First-principles data

When neutral antisite indium on the antimony sublattice in In₃SbSe₂ (I4/mmm, tetragonal) (30-atom host supercell, chemical potentials taken from the elemental phases) is calculated with AM05 (remark: doubtful: it includes the strain energy of another functional's geometry), the E_f is 0.42 eV. We ran PET-OMat-S (machine-learned potential) on neutral antisite phosphorus on the iron sublattice in CaFeIrP₂ (I-4m2, tetragonal) (25-atom host supercell, chemical potentials taken from the elemental phases) and found that its E_f is 2.30 eV. When a neutral Hf vacancy in MgHfNi2Bi2 (Fdd2) (24-atom cell, from the pure elements) is calculated with HSE06 (remark: doubtful: it includes the strain energy of another functional's geometry), the E_f is 2.80 eV. When neutral antisite aluminum on the silicon sublattice in RuAl₆Si₂ (P31m, trigonal) (27-atom host supercell, chemical potentials taken from the elemental phases) is calculated with PBEsol, the E_f is 0.54 eV. We ran PBEsol on the neutral chromium vacancy (6-fold site) in Cr₃GaC₂ (P6₃/mmc, hexagonal) (48-atom host supercell, chemical potentials taken from the elemental phases) and found that its E_f is 2.63 eV. We ran r2SCAN on a neutral gold interstitial in Sr₂Au₃Sn₄Ge (P-4m2, tetragonal) (30-atom host supercell, chemical potentials taken from the elemental phases) and found that its E_f is 0.93 eV. When a neutral Y vacancy in tetragonal YOCl (P4/nmm) (24-atom cell, from the pure elements) is calculated with PET-OMat-S (machine-learned potential), the E_f is 13.06 eV. We ran PET-MAD-S 1.6 (machine-learned potential) on a neutral P vacancy in BaPtP2 (P2/m) (32-atom cell, from the pure elements) and found that its E_f is 1.96 eV. When neutral oxygen at an interstitial site in AgNiTe₂ (R-3m, rhombohedral) (28-atom host supercell, chemical potentials taken from the elemental phases) is calculated with HSE06 (remark: doubtful: it includes the strain energy of another functional's geometry), the E_f is -0.48 eV. We ran rVV10 on neutral antisite lithium on the bromine sublattice in Li₂PdBr₆ (P-31m, trigonal) (27-atom host supercell, chemical potentials taken from the elemental phases) and found that its E_f is -1.21 eV. We ran r2SCAN+SOC on the neutral niobium vacancy (site 1 of 2) in TiNb₄WC₄ (P-1, triclinic) (30-atom host supercell, chemical potentials taken from the elemental phases) (remark: doubtful: it includes the strain energy of another functional's geometry) and found that its E_f is 4.25 eV. We ran r2SCAN+D3(BJ) on the neutral platinum vacancy (site 2 of 2) in Zr₂Pt₃Se₁₀ (P-3m1, trigonal) (45-atom host supercell, chemical potentials taken from the elemental phases) and found that its E_f is 3.68 eV. We ran rev-vdW-DF2 on a neutral Pt vacancy (next to 12 Pt) in Pt7Ag (Fm-3m) (32-atom cell, Ag-rich) (remark: doubtful: it includes the strain energy of another functional's geometry) and found that its E_f is 1.71 eV. We ran SevenNet-0 (machine-learned potential) on the neutral copper vacancy (next to 10 Cu and 2 Rh) in RhCu₅ (R32, rhombohedral) (24-site supercell, μ_Cu at the Cu-rich limit) and found that its E_f is 1.06 eV. We ran r2SCAN on a neutral Cu vacancy (4-fold site) in Cu7BiO12 (Im-3) (40-atom cell, from the pure elements) and found that its E_f is 5.18 eV. When the neutral zinc vacancy (4-fold site) in MgLa₂Zn₃Al₄ (P-4m2, tetragonal) (30-atom host supercell, chemical potentials taken from the elemental phases) is calculated with N12 (remark: doubtful: it includes the strain energy of another functional's geometry), the E_f is 2.56 eV. When neutral antisite lanthanum on the gallium sublattice (4-fold site) in La₂Pt₄Ga₃Si (P-4m2, tetragonal) (30-atom host supercell, chemical potentials taken from the elemental phases) is calculated with HSE06 (remark: doubtful: it includes the strain energy of another functional's geometry), the E_f is 1.80 eV. When neutral antisite palladium on the copper sublattice in Y₄Pd₃Cu (Pmm2, orthorhombic) (32-atom host supercell, chemical potentials taken from the elemental phases) is calculated with r2SCAN+SOC, the E_f is -1.36 eV. When neutral antisite molybdenum on the copper sublattice in MoCuAl₂ (P4/mmm, tetragonal) (32-atom host supercell, chemical potentials taken from the elemental phases) is calculated with PET-OMat-S (machine-learned potential), the E_f is 1.24 eV. We ran r2SCAN on the neutral cobalt vacancy (6-fold site) in Co₂Al₅ (P6₃/mmc, hexagonal) (28-site supercell, μ_Co at the Co-rich limit) and found that its E_f is 1.51 eV. We ran PBEsol on a neutral Rh vacancy (site 3 of 3) in Ir2Rh3 (P-1) (30-atom cell, Rh-rich) (remark: doubtful: it relaxed to a cell whose proportions differ from the given one's by over 8%) and found that its E_f is 2.07 eV. When neutral antisite gallium on the bismuth sublattice in BiGaO₃ (Pnma, orthorhombic) (40-atom host supercell, chemical potentials taken from the elemental phases) is calculated with PBEsol, the E_f is -0.42 eV. When the neutral zirconium vacancy (site 2 of 3) in ZrTaC₂ (P3m1, trigonal) (36-atom host supercell, chemical potentials taken from the elemental phases) is calculated with PET-MAD-S 1.6 (machine-learned potential), the E_f is 7.66 eV. When the neutral hafnium vacancy (site 2 of 2) in Hf₂GaC (R3m, rhombohedral) (28-atom host supercell, chemical potentials taken from the elemental phases) is calculated with PBEsol, the E_f is 5.38 eV. When the neutral oxygen vacancy (site 1 of 3) in NaBa₄CuC₂O₁₀ (I-42m, tetragonal) (36-atom host supercell, chemical potentials taken from the elemental phases) is calculated with PBEsol, the E_f is 4.86 eV. We ran r2SCAN+rVV10 on the neutral cadmium vacancy in Rb₂Cd₂SSe₂ (C2/m, monoclinic) (28-atom host supercell, chemical potentials taken from the elemental phases) (remark: doubtful: it includes the strain energy of another functional's geometry) and found that its E_f is 3.57 eV. We ran PBEsol on the neutral cobalt vacancy in Ru₂CoNi₃Al₆ (P3m1, trigonal) (48-atom host supercell, chemical potentials taken from the elemental phases) and found that its E_f is 1.33 eV. When a neutral platinum interstitial in ZrPtSe₄ (C2/m, monoclinic) (36-atom host supercell, chemical potentials taken from the elemental phases) is calculated with r2SCAN+rVV10, the E_f is 0.80 eV. When neutral oxygen at an interstitial site in TaCuAl₆ (P4/mmm, tetragonal) (32-atom host supercell, chemical potentials taken from the elemental phases) is calculated with PBEsol, the E_f is -3.16 eV. When a neutral sulfur interstitial in Ta₂NbIn₂S₆ (C2, monoclinic) (33-atom host supercell, chemical potentials taken from the elemental phases) is calculated with PBEsol, the E_f is 0.49 eV. When the neutral arsenic vacancy (site 2 of 3) in In₄PAs₃ (Pmn2₁, orthorhombic) (32-atom host supercell, chemical potentials taken from the elemental phases) is calculated with PET-OMAD-S (machine-learned potential), the E_f is 2.09 eV. We ran r2SCAN on the neutral nitrogen vacancy (site 1 of 3) in VW₅N₆ (P-6m2, hexagonal) (48-atom host supercell, chemical potentials taken from the elemental phases) (remark: doubtful) and found that its E_f is -0.24 eV.